Q³ α-cristobalite SiO<sub>2</sub>(101) surface (4.9 SiOH nm⁻²), band of the bend of OH bonded to Si (the lower in wavenumber of 2 such; 3 modes per cell) at the reacting site after the step In-O-H* + HfCl4 → In-O-HfCl3* + HCl (earlier: InMe3 binds at O-H and loses Me as CH4, then H2O replaces the grafted group's Me with OH, releasing CH4 (twice)), 1.6 nm² cell; PBEsol (remark: such values missed their lab check in r2SCAN+rVV10; another conformer than in r2SCAN+rVV10; the product may have lower forms); intensity-weighted mean harmonic frequency: 880 cm^-1